DFT results

Q: What does LDA give for AlGaN2 (Cm)?
A: The formation energy referenced to the P63mc phases of AlN and GaN is 6.045 meV atom⁻¹.

Q: What does TM give for AlGa7N8 (P3m1) (remark: doubtful: it includes the strain energy of another functional's geometry)?
A: The formation energy referenced to the P63mc phases of AlN and GaN is 0.723 meV atom⁻¹.

Task: estimate the PET-OMat-S (machine-learned potential) result for Al3GaN4 (P63mc).
Answer: formation energy referenced to the P63mc phases of AlN and GaN 1.969 meV atom⁻¹